First-principles data

* Ti6PtZn [Pm-3]: DFT (r2SCAN) magnetic moment 0.00 μB/atom
* Pd6Ag3Ge [C2/m]: DFT (r2SCAN) formation energy -0.19 eV/atom
* ordered GeTe0.5S0.5 [Pmc2_1]: r²SCAN+D4 magnetic moment 0.00 μB/atom
* PbGeS2 [P21/c]: HSE06+D3 calculated band gap 1.93 eV
* double perovskite Sr2CaUO6: DFT (r2SCAN) density 5.98 g/cm³, energy above competing phases -18 meV/atom, cohesive energy 6.21 eV/atom
* TaGa3 [I4/mmm], (001) surface: DFT-LDA surface energy 1.54 J/m2
* 6H-perovskite LiBa3Ir2O9, neutral vacant O site (VO), O-rich: DFT (r2SCAN) formation energy 2.70 eV
* Au2ZnAl [P4mm]: DFT (r2SCAN) formation energy -0.31 eV/atom
* ZrSnO4 [Cmmm], Nd on Zr's site: r²SCAN, against HSE06's band edges defect's acceptor level, above the valence-band top 0.68 eV, defect's deepest level, from the nearer band edge 0.68 eV
* Ba15PdHf16O48 [Imm2]: DFT (PBEsol) bulk modulus 165 GPa
* Ba3CdO [I4/mcm]: r²SCAN+rVV10 formation energy -1.28 eV/atom
* BaZr(AsO4)2 [C2/m]: hybrid DFT (HSE06) calculated band gap 5.81 eV
* YMgAu [P-62m]: DFT (r2SCAN) formation energy -0.74 eV/atom
* Rb3LaSb2O6 [P-3m1]: DFT (r2SCAN) formation energy -2.14 eV/atom
* Ag40GaSb7S32 [Cm]: r²SCANh volume 21.4 Å³/atom
* ScGeTe3 [R-3]: r²SCAN+rVV10 density 5.36 g/cm³, energy above competing phases -24 meV/atom, cohesive energy 3.93 eV/atom